Calculations on the surface reaction N2H4(ads) → 2 NH2(ads) on Mo(110) with N(CH3)2 preadsorbed at a coverage of 4.5 nm⁻² (slab cell with a surface area of 1.12 nm²) with harmonic transition-state theory on rev-vdW-DF2 (remark: this method missed its lab check on clean surfaces' barriers; the layer rearranges into a higher form than its reference, and a lower one may exist; the barrier may be too high, as the path starts above the reactants' lowest state) yield a log10 of the forward rate constant in s⁻¹ (200 °C) of 4.3, a log10 of the forward rate constant in s⁻¹ (300 °C) of 5.7, a log10 of the forward rate constant in s⁻¹ (400 °C) of 6.7 and a log10 of the backward rate constant in s⁻¹ (300 °C, per site at unit coverages) of -19.5.

With harmonic transition-state theory on RPBE//rev-vdW-DF2, we obtain for CH3OH(ads) → CH2OH(ads) + H(ads) on Ru(0001) at a PF3 precoverage of 2.9 nm⁻² (slab cell with a surface area of 1.02 nm²) a log10 of the forward rate constant in s⁻¹ (200 °C) of 3.4, a log10 of the forward rate constant in s⁻¹ (300 °C) of 4.9, a log10 of the forward rate constant in s⁻¹ (400 °C) of 6.0 and a log10 of the backward rate constant in s⁻¹ (300 °C, per site at unit coverages) of 6.9.

Calculations on the reaction Ir(acac)(CO)2* → Ir(acac)(CO)* + CO* on Ir(211) precovered with 1.6 acac per nm² (1.82 nm² cell, acac: acetylacetonate) with harmonic transition-state theory on RPBE//rev-vdW-DF2 (remark: the layer rearranges into a higher form than its reference, and a lower one may exist; the layer has a lower arrangement that the search missed; the search may have missed a lower arrangement of the layer; may be too fast, as any rise to the separated fragments isn't counted) yield a log10 of the forward rate constant in s⁻¹ (200 °C) of 13.0, a log10 of the forward rate constant in s⁻¹ (300 °C) of 13.1 and a log10 of the forward rate constant in s⁻¹ (400 °C) of 13.1.

With harmonic transition-state theory on r2SCAN+rVV10//rev-vdW-DF2, we obtain for the elementary step CHC(O)O* + * → CC(O)O* + H* on Rh(100) (remark: the same calculation in rev-vdW-DF2 missed its lab check on barriers) a log10 of the forward rate constant in s⁻¹ (200 °C) of 6.6, a log10 of the forward rate constant in s⁻¹ (300 °C) of 7.9, a log10 of the forward rate constant in s⁻¹ (400 °C) of 8.7 and a log10 of the backward rate constant in s⁻¹ (300 °C, per site at unit coverages) of 6.4.